Simulation summary

- orthorhombic ZrPt4Pd(010) surface (space group Cmcm, orthorhombic), 11.9 Å film: r2SCAN meta-GGA surface energy 2.32 J/m2